Computed values

PET-MAD, on structures that it relaxed and DFT didn't predicts that the (100) surface of rock-salt ZrC (Fm-3m) (remark: on (100), next to C and Zr) has an energy barrier for dissociating gaseous H2 on the surface from a machine learning force field (MLFF), with structures optimised by the same model of 0.43 eV, a MLIP transition-state energy for H2 dissociation on MLIP-relaxed structures of 0.43 eV and a dissociative adsorption energy of H2 with fragments on neighboring sites, relaxed and evaluated with a machine-learned potential of 0.09 eV.

PET-MAD, on structures that it relaxed and DFT didn't gives the (001) surface of NdIr2Al2 (P4/nmm) (remark: on the first side of (001)) an energy barrier for dissociating gaseous H2 on the surface from a machine learning force field (MLFF), with structures optimised by the same model of 0.00 eV.

PET-MAD, on structures that it relaxed and DFT didn't gives a (001)-oriented surface of tetragonal Ru3WSi2 (#123) (remark: on the second side of (001), next to Ru and Si) an energy barrier for dissociating gaseous H2 on the surface from a machine learning force field (MLFF), with structures optimised by the same model of 0.91 eV, a MLIP transition-state energy for H2 dissociation on MLIP-relaxed structures of 0.91 eV and a dissociative adsorption energy of H2 with fragments on neighboring sites, relaxed and evaluated with a machine-learned potential of -0.42 eV.

PET-MAD, on structures that it relaxed and DFT didn't predicts that a (101)-oriented surface of orthorhombic PtSi2 (#58) (remark: on (101), next to Pt) has an energy barrier for dissociating gaseous H2 on the surface from a machine learning force field (MLFF), with structures optimised by the same model of 0.48 eV and a MLIP transition-state energy for H2 dissociation on MLIP-relaxed structures of 0.48 eV.

PET-MAD, on structures that it relaxed and DFT didn't predicts that a (0001)-oriented surface of rhombohedral In4AuPt2 (#166) (remark: on (0001), next to In and Pt) has an energy barrier for dissociating gaseous H2 on the surface from a machine learning force field (MLFF), with structures optimised by the same model of 0.733 eV, a MLIP transition-state energy for H2 dissociation on MLIP-relaxed structures of 0.73 eV and a dissociative adsorption energy of H2 with fragments on neighboring sites, relaxed and evaluated with a machine-learned potential of 0.04 eV.

PET-MAD, on structures that it relaxed and DFT didn't predicts that a (0001)-oriented surface of rhombohedral NbTa2In2Se6 (#155) (remark: on (0001), nearest to In) has an energy barrier for dissociating gaseous H2 on the surface from a machine learning force field (MLFF), with structures optimised by the same model of 2.211 eV, a MLIP activation barrier Ea for dissociation of adsorbed H2 at MLIP-optimized geometries of 2.33 eV and a MLIP transition-state energy for H2 dissociation on MLIP-relaxed structures of 2.21 eV.

PET-MAD, on structures that it relaxed and DFT didn't predicts that a (111)-oriented surface of cubic ThGe3 (#221) (remark: on (111), next to Ge and Th) has an energy barrier for dissociating gaseous H2 on the surface from a machine learning force field (MLFF), with structures optimised by the same model of 0.44 eV, a MLIP activation barrier Ea for dissociation of adsorbed H2 at MLIP-optimized geometries of 0.79 eV, a MLIP transition-state energy for H2 dissociation on MLIP-relaxed structures of 0.44 eV and a dissociative adsorption energy of H2 with fragments on neighboring sites, relaxed and evaluated with a machine-learned potential of 0.20 eV.

PET-MAD, on structures that it relaxed and DFT didn't gives the (0001) surface of Ti3C2Sb (P63/mmc) (remark: on (0001), nearest to Sb) an energy barrier for dissociating gaseous H2 on the surface from a machine learning force field (MLFF), with structures optimised by the same model of 0.363 eV.

PET-MAD, on structures that it relaxed and DFT didn't predicts that a (0001)-oriented surface of trigonal AlRh2Ge2 (#164) (remark: on (0001), nearest to Rh) has an energy barrier for dissociating gaseous H2 on the surface from a machine learning force field (MLFF), with structures optimised by the same model of 0.57 eV and a MLIP transition-state energy for H2 dissociation on MLIP-relaxed structures of 0.57 eV.

PET-MAD, on structures that it relaxed and DFT didn't predicts that a (10-1)-oriented surface of monoclinic Al3Pd (#11) (remark: on (10−1), next to Al) has an energy barrier for dissociating gaseous H2 on the surface from a machine learning force field (MLFF), with structures optimised by the same model of 0.45 eV, a MLIP transition-state energy for H2 dissociation on MLIP-relaxed structures of 0.45 eV and a dissociative adsorption energy of H2 with fragments on neighboring sites, relaxed and evaluated with a machine-learned potential of -0.17 eV.